* amorphous CaMgO2 on GaN: r2SCAN meta-GGA (remark: a learned potential made the glass) insulator density 2.830 g/cm³, insulator's optical permittivity 3.084
* film of a-Mg0.6Nb0.4O1.6 on GaN: r2SCAN meta-GGA (remark: a learned potential made the glass) insulator density 3.786 g/cm³, insulator's optical permittivity 3.483
* film of a-Ge0.6Mg0.4O1.37N0.15 on SiGe3: r2SCAN meta-GGA (remark: a learned potential made the glass; this method failed its lab check) insulator density 3.839 g/cm³, insulator's optical permittivity 2.988
* film of a-Hf0.7Be0.3O1.7 on 4H-SiC: r2SCAN meta-GGA (remark: a learned potential made the glass) insulator density 7.975 g/cm³, insulator's optical permittivity 3.894
* film of a-Mg0.5Si0.5O1.09N0.27 on GaN: r2SCAN meta-GGA (remark: a learned potential made the glass) insulator density 2.666 g/cm³, insulator's optical permittivity 2.708
* amorphous Hf0.8Zr0.2O1.22N0.52 on GaN: r2SCAN meta-GGA (remark: a learned potential made the glass) insulator density 8.613 g/cm³, insulator's optical permittivity 5.114
* amorphous Al2Si2O7 on GaAs: r2SCAN meta-GGA (remark: a learned potential made the glass; this method failed its lab check) insulator density 2.375 g/cm³, insulator's optical permittivity 2.264
* film of a-P0.7Al0.3O2.2 on GaN: r2SCAN meta-GGA (remark: a learned potential made the glass) insulator density 2.059 g/cm³, insulator's optical permittivity 2.005
* film of a-SiO1.45N0.36 on InAs: r2SCAN meta-GGA (remark: a learned potential made the glass; this method failed its lab check) insulator density 2.407 g/cm³, insulator's optical permittivity 2.474
* film of a-Mg0.6Ga0.4O1.2 on 4H-SiC: r2SCAN meta-GGA (remark: a learned potential made the glass) insulator density 3.887 g/cm³, insulator's optical permittivity 3.088
* film of a-Al0.6Si0.4O0.68N0.68 on 4H-SiC: r2SCAN meta-GGA (remark: a learned potential made the glass) insulator density 2.615 g/cm³, insulator's optical permittivity 3.040
* film of a-Hf2La2O7 on InGaP2: r2SCAN meta-GGA (remark: a learned potential made the glass; this method failed its lab check) insulator density 7.391 g/cm³, insulator's optical permittivity 4.081